oxygen at an interstitial site near the junction of orthorhombic-phase HfO2(100) and amorphous SiO2, 0.1 Å into the orthorhombic HfO2 from interface 1, bonded to 1 Hf + 1 O at charge +1, bonded to 1 Hf + 1 Si at charge -2 / TASK (remark: one site in one model; a metastable level in HSE06; the same calculation in HSE06 missed its lab check) / defect charge transition energy (0/-1) above the valence band edge of orthorhombic HfO2 1.74 eV / defect charge transition energy (-1/-2) above the valence band edge of orthorhombic HfO2 0.60 eV
an O vacancy near the interface of orthorhombic HfO2(100) on amorphous Al2O3, 5.9 Å into the orthorhombic HfO2 from interface 1, at a site bonded to 3 Hf / HISS (remark: one site in one model; a metastable level in HSE06; the defect moves or rebonds away from this site; the same calculation in HSE06 missed its lab check) / defect charge transition energy (+2/+1) above the valence band edge of orthorhombic HfO2 5.96 eV